Computed values

Compound	System	Theory	Shortest F-Mo distance [Å]	Bader charge of the F solute [e]	Voronoi volume of the F solute [Å³]
asymmetric Σ75 boundary between bcc Mo grains with (3 4̄ 0) and (2 1̄1 10) boundary planes, misorientation 52.2°, with an interstitial F atom	site ranked 1 of 129 by stability with a machine-learned interatomic potential (1 = most stable), 0.67 solute atoms/nm²	DFT-r2SCAN	2.16	-0.82	14.0